DFT results

- magnesium zinc sulfide (MgZnS₂) (P4̄m2, tetragonal): r²SCAN modulus of elasticity in shear 27 GPa, Young's modulus E 70 GPa
- Ge2SbTe4 (R-3m): r²SCAN current spin polarisation (positive for majority spin) 0.00 %, smallest principal plasma frequency 3.08 eV, max. eigenvalue of the ωp tensor 3.79 eV, electron mean free path–resistivity product λρ_0 22.5 10⁻¹⁶ Ω m², resistivity times electron mean free path along the axis where the product is smallest 20.2 10⁻¹⁶ Ω m², ρ0λ along the worst transport axis 29.0 10⁻¹⁶ Ω m²
- Sr9Pb3Cu6Sn6Sb2Se32 (R3): r²SCAN K0 39 GPa
- Ca5Sm2Ir (R-3m): r²SCAN volume per atom 38.8 Å³/atom